* amorphous SiO₂ surface with an F coverage of 4.1 nm⁻², ligand transfer F* + HBr → Br* + HF, which hands Br to a top Si atom (originally bonded to 3 O and 1 F), lateral cell area of 1.45 nm²: r2SCAN+rVV10 (remark: this method missed its lab check on barriers; one patch of a glass that a learned potential made; the surface is metastable, as it has a lower form) activation barrier (from the adsorbed state) 1.90 eV, transition-state energy (relative to the separated reactants) 1.56 eV, reverse barrier (from the adsorbed products) 1.12 eV, overall barrier (largest rise from any state to a later one, desorption included) 1.90 eV